DFT results

According to PBEsol on HSE06 geometries, a S–Ti defect pair (S_N–Ti_Al) in 2H-AlN (charge 0, spin 1, about C3v symmetry, nucleus: Al with 4 N at 1.84 to 1.91 Å, 3.19 Å from the atom with the most spin, mean of 6 alike) has an aluminum-27 nuclear quadrupole coupling eQV_zz/h of -3.73 MHz and a site spin magnetisation (Voronoi-cell integration) of 0.015 electrons.